Simulation summary

| Compound | Space group | Case | Functional | Result |
|---|---|---|---|---|
| TlCu12Al11Te12S12 | P1 | - | B3LYP | calculated energy band gap 1.93 eV |
| (H3O)2(N2O4)(NO3)2 | P-1 | - | r²SCAN+rVV10 | D<sub>calc</sub> 1.87 g/cc; E<sub>hull</sub> (compound itself excluded from the hull) 12 meV/atom; atomisation energy per atom 3.65 eV atom⁻¹ |
| CaCu8Cd15In7BS32 | P1 | - | r²SCANh | D<sub>calc</sub> 4.64 g/cc; E<sub>hull</sub> (compound itself excluded from the hull) 42 meV/atom |
| CaSrBaLi<sub>4</sub>Si<sub>2</sub>N<sub>6</sub> | P1, No. 1 | - | DFT-HSE06 | calculated energy band gap 3.32 eV |
| Sr<sub>15</sub>GeO<sub>16</sub> | R3m, No. 160 | - | DFT-r2SCAN | volume per atom 17.1 A^3/atom |
| Ni<sub>12</sub>Sb<sub>3</sub>As<sub>2</sub> | P2/m, No. 10 | - | r²SCAN+rVV10 | D<sub>calc</sub> 9.26 g/cc; E<sub>hull</sub> (compound itself excluded from the hull) 28 meV/atom; atomisation energy per atom 4.48 eV atom⁻¹; electronic DOS g(E<sub>F</sub>) 0.58 per eV per atom |
| HgCd2Se3 | Cc | - | r²SCAN+rVV10 | volume per atom 28.6 A^3/atom |
| Ta<sub>2</sub>Ti<sub>2</sub>Mn<sub>3</sub>NaO<sub>12</sub> | P-1, No. 2 | - | DFT-r2SCAN | heat of formation -2.74 eV atom⁻¹ |
| LuFe4P2 | No. 136 | - | DFT-r2SCAN | heat of formation -0.62 eV atom⁻¹ |
| W3MoNi4Pd4 | Pmmm | - | DFT-r2SCAN | D<sub>calc</sub> 13.39 g/cc; atomisation energy per atom 5.39 eV atom⁻¹; electronic DOS g(E<sub>F</sub>) 0.604 per eV per atom |
| MnLaSi<sub>3</sub> | I4mm, No. 107 | - | SCAN | highest magnetic moment on any atom 2.39 Bohr magnetons; magnetization 0.00 T; absolute value of the spin polarization at E<sub>F</sub> 0.00 %; energy by which FM order is favored over the best competing order -23 meV per magnetic atom |
| Ir<sub>2</sub>In<sub>2</sub>Sr<sub>3</sub>Ba<sub>3</sub>O<sub>12</sub> | R32, No. 155 | - | DFT-HSE06 | calculated direct band gap 2.70 eV; calculated band gap including spin-orbit coupling 2.38 eV |
| Ga<sub>3</sub>ZnNaGeTe<sub>4</sub> | P2<sub>1</sub>3, No. 198 | - | DFT-HSE06 | calculated energy band gap 1.38 eV |
| Zr<sub>3</sub>Sc<sub>2</sub>N<sub>4</sub> | P-3m1, No. 164 | - | DFT-r2SCAN | heat of formation -1.85 eV atom⁻¹ |
| Hg<sub>6</sub>Zr<sub>13</sub>N<sub>8</sub> | P-3m1, No. 164 | - | r²SCAN, Reuss's bound at 300 K | bulk modulus in the Reuss approximation at T = 300 K from the r2SCAN meta-GGA 143.7 GPa |
| ThNiN<sub>2</sub> | I4/mcm, No. 140 | compare: mixture | LDA against the same mixture relaxed again | formation energy with respect to competing phases (LDA) 0.0 meV/atom |